{"compound": "a Si vacancy near the interface of pseudomorphic Si0.5Ge0.5 on Si(001)", "system": "2.1 Å into the Si0.5Ge0.5 from interface 1, at a site bonded to 2 Ge + 2 Si", "method": "HISS", "remark": "one site in one model; the same calculation in HSE06 missed its lab check", "Fermi level position above the Si0.5Ge0.5 VBM where the stable charge state changes between -1 and -2 [eV]": 0.71}